anisotropic Eliashberg theory in PBEsol gives CaLaMg2 in Fm-3m a T_c (aniso. Eliashberg) of 0.3 K.